compound, symmetry, case, method, remark, result
Li2Sr2CTe, Pmn21, -, HSE06@PBE, -, calculated largest spacing between adjacent energy levels near the Fermi level 1.190 eV; calculated HOMO-LUMO energy gap ΔE_HL 1.190 eV
MgCdS2, R-3m, "(11-20) surface, 3.8 Å film", r2SCAN, -, mean nearest-neighbour (NN) spacing 2.414 Å; distance between the top and bottom atomic planes of the slab 2.168 Å; minimum atomic pair distance r_min 2.389 Å
Ni₃Bi₄(001) slab, C2/m, 16.3 Å thick, PBEsol, -, WF 4.19 eV
Zr₃N₂(0001) slab, R3̄c, 10.4 Å thick, r2SCAN, doubtful: it includes the strain energy of another functional's geometry, surface energy γ 2.64 J/m2